Calculated properties

Crystal, Symmetry, Theory, Result
BaSrGeO4, #11, r2SCAN + spin-orbit coupling, spin-orbit-induced spin splitting in the valence band 0.00 meV; coefficient α of the SOC-induced valence-band spin splitting 0.00 eV Å; SOC-induced conduction-band spin splitting 0.00 meV; conduction-band spin-splitting coefficient α 0.00 eV Å
LiRaLaTeO6, #216, r2SCAN + spin-orbit coupling, spin-orbit-induced spin splitting in the valence band 6 meV; SOC-induced conduction-band spin splitting 31 meV
Na2LaInCl6, #146, r2SCAN + spin-orbit coupling, spin-orbit-induced spin splitting in the valence band 1 meV; SOC-induced conduction-band spin splitting 12 meV; conduction-band spin-splitting coefficient α 0.08 eV Å
RbTlMgF4, #107, r2SCAN + spin-orbit coupling, spin-orbit-induced spin splitting in the valence band 2 meV; SOC-induced conduction-band spin splitting 39 meV